Q: What does HSE06 give for Au<sub>5</sub>Co (Cmmm, no. 65) (remark: not the ground state)?
A: The density of states within about 0.2 eV of the Fermi level is 0.229 states/eV per atom, the spin polarisation near the Fermi level is -8.56 % and the largest spin moment on one atom is 2.095 μB.

Q: What does DD-RSH-CAM give for NaH<sub>2</sub>N (P-42<sub>1</sub>m, no. 113) ((001) in-plane biaxial strain of -1.5%)?
A: The calculated band gap is 6.16 eV.

Q: What does r²SCAN+SOC give for AgPdY<sub>2</sub> (P4/mmm, no. 123) ((110) in-plane biaxial strain of -1%)?
A: The volume is 22.4 Å³ per atom.

Q: What does DD-PBE0+SOC give for TaSbV<sub>2</sub>O<sub>10</sub> (Amm2, no. 38)?
A: The calculated band gap is 3.57 eV.

Q: What does r2SCAN give for AlSiO3 (P-31m) (remark: doubtful)?
A: The electron effective mass is 2.42 electron masses.

Task: estimate the vdW-DF3-opt2 result for Sn<sub>3</sub>S<sub>4</sub>Te<sub>2</sub> (P3m1, no. 156).
Answer: volume 25.6 Å³ per atom

Q: What does PBEsol give for TiZrSb (P4/nmm, no. 129)?
A: The phonon-limited resistivity at 300 K is 24.2 μΩ cm.

Q: What does r2SCAN give for In<sub>3</sub>PdSr<sub>2</sub> (Cm, no. 8)?
A: The density of states within about 0.2 eV of the Fermi level is 0.335 states/eV per atom, the Drude plasma energy (mean over directions) is 3.236 eV and the resistivity times mean free path, ρλ (mean over directions) is 31.13 10⁻¹⁶ Ω m².